We ran HSE06+D3 on SeO$_2$ (#19) (shear strain of +1.2% between the [100] and [001] directions) (remark: doubtful) and found that its electron effective mass is 1.46 m0.